Within RPBE ΔSCF on r2SCAN+rVV10 geometries, a surface Co atom (bonded to 9 Co, and to Ga of the adsorbate; level with the adsorbate-free surface's top heavy atom; one of 3 alike) beside reacted GaCl3 (split into ClGa (on Co) and 2 × Cl (on Co)) on bare Co(0001) slab (areal coverage of 1.19 per square nanometer) (remark: its lab check passed, but had no case like this; its calibration, in a metal, may not carry over; other products may be lower; about the mean of a spin-split line) is found to have a core-level Co 2p3/2 binding energy (from the Fermi level, calibrated to one measured line) of 778.15 eV.

A Co atom (in CHCoO2; bonded to 2 O and C, and to 2 O of the surface) of the adsorbed product of the step O-Co(C5H5)* + HCOOH → O-Co(O2CH)* + CpH (earlier: CoCp2 binds at O-H and loses Cp as CpH) on OH-terminated α-cristobalite SiO2(101) bearing 4.9 single Si–OH groups per square nanometer (areal coverage of 0.61 per square nanometer) was studied in HSE06 ΔSCF on r2SCAN+rVV10 geometries (remark: its lab check passed, but had no case like this; its calibration, in a metal, may not carry over; the product may have lower forms; less sure, as electrons probably drifted into a level that the hole pulls down; about the mean of a spin-split line; functionals disagree widely; less sure for a transition metal in a compound), where its core-level Co 2p3/2 binding energy (from the vacuum level of the adsorbate-free surface, calibrated to one measured line) equals 789.00 eV.

A Co atom (bonded to 5 C and Co; one of 2 alike) of intact adsorbed dicobalt hexacarbonyl tert-butylacetylene on fluorinated monoclinic HfO2(-111), with 18.3 F per nm² (coverage 0.76 per nm²) was studied in HSE06 ΔSCF on r2SCAN+rVV10 geometries (remark: its lab check passed, but had no case like this; the surface is metastable, as it has a lower form; its calibration, in a metal, may not carry over; a bond of the surface opens; less sure, as electrons probably drifted into a level that the hole pulls down; less sure for a transition metal in a compound), where its core-level Co 2p3/2 binding energy (from the vacuum level of the adsorbate-free surface, calibrated to one measured line) equals 786.71 eV.